Computed values

SnGeSi$_{2}$O$_{8}$ (No. 10) by GGA-PBEsol → transverse speed of sound in a polycrystal 5.098 km/s, elastic Debye temperature 802.8 K